At the BSE on r²SCAN level, nitrogen trifluoride in P6$_{3}$mc shows a F K-edge XLD of 2.83 Mb and a redshift of the first fluorine K-edge peak from the conduction band onset by the Bethe-Salpeter equation of 8.5 eV. At the BSE on r²SCAN level, barium hexafluorogermanate in R$\bar{3}$m shows a F K-edge XLD of 0.57 Mb and a redshift of the first fluorine K-edge peak from the conduction band onset by the Bethe-Salpeter equation of 3.5 eV. At the BSE on r²SCAN level, bcc sulfur hexafluoride in Im$\bar{3}$m shows a F K-edge XLD of 0.00 Mb and a redshift of the first fluorine K-edge peak from the conduction band onset by the Bethe-Salpeter equation of 6.0 eV. At the BSE on r²SCAN level, nitryl fluoride in Fdd2 shows a F K-edge XLD of 11.40 Mb and a redshift of the first fluorine K-edge peak from the conduction band onset by the Bethe-Salpeter equation of 6.5 eV. According to BSE on r²SCAN, GaPO3ClF in P3 has a F K-edge XLD of 4.39 Mb and a redshift of the first fluorine K-edge peak from the conduction band onset by the Bethe-Salpeter equation of 2.4 eV. According to BSE on r²SCAN, rhombohedral yttrium oxyfluoride has a F K-edge XLD of 0.97 Mb and a redshift of the first fluorine K-edge peak from the conduction band onset by the Bethe-Salpeter equation of 0.8 eV.